Crystal & Symmetry & Theory & Result & measured \\
\hline
CuCoO(AsO$_4$) & No. 15 & DFT (r2SCAN) & computed band gap 1.13 eV & - \\
fluorite CaF$_2$ & - & the RPA on formation and cohesion (on r²SCAN's orbitals) & random-phase-approximation (RPA) formation energy -4.19 eV atom⁻¹; RPA atomization energy per atom 5.20 eV atom⁻¹ & formation enthalpy = -1215 kJ/mol (298.15 K), cohesive energy = 5.36 eV per atom (heats of formation) \\
Ag$_2$Br$_3$ & No. 2 & HSEsol & formation enthalpy -0.32 eV atom⁻¹ & - \\
Na$_2$SnGe$_2$O$_7$ & No. 15 & DFT (r2SCAN) & ρ$_{calc}$ 4.71 g/cc; energy relative to competing phases -4 meV atom⁻¹; cohesive energy per atom 4.67 eV atom⁻¹ & - \\